Computed values

cubic AlNdO₃ was studied in DFT (r2SCAN), where its mean Nd Bader volume equals 15.2 Å3, its mean Al Bader volume equals 3.0 Å3 and its mean O Bader volume equals 11.5 Å3.